* monoclinic hafnium dioxide, nitrogen–tin defect pair (N(i)–Sn(Hf)), charge +3, C1 symmetry: PBEsol at r2SCAN's lattice (remark: the structure may be metastable in r2SCAN) mean distance from N to 3 O neighbours (for the defect's N, 96-site cell, one k-point) 1.413 Å